CoC₆O₂N₆H₈ in C2/m, monoclinic by r²SCAN+rVV10 (remark: the magnetic order is undecided) => magnetization M 0.13 Bohr magnetons per atom